DFT results

Ti2Ru (I4/mmm); r²SCAN; resistivity from phonons at 300 K (in the basal plane): 18.02 μΩ cm; resistivity from phonons at 300 K (along c): 52.62 μΩ cm; electron-phonon coupling constant λ: 0.451; electrons' mean free path at 300 K: 4.600 nm
CsKNb2O6 (R3m, no. 160); GGA-PBEsol; volume: 13.8 Å³/atom
Sb4SSeTe4 (Pm, no. 6); HSE06+D3(BJ); calculated smallest direct gap: 0.771 eV
Ga5P2As2Sb (R3m, no. 160), P = 6 GPa; GAM; volume: 22.4 Å³/atom
YPt3P (P4mm); PET-MAD-S 1.6 (machine-learned potential); energy of formation: -1.11 eV/atom
rhombohedral Al4C3 (R-3m, no. 166); M08-HX; calculated smallest direct gap: 5.359 eV
α-MoO3; HSE06; calculated band gap: 0.98 eV; vs experiment: band gap = 2.9 eV
CsRb2Au3 (P4/mmm, no. 123); r²SCAN; lattice constant a: 4.161 Å; lattice constant c: 12.46 Å; density: 6.891 g/cm³; mean distance to the nearest neighbour: 3.573 Å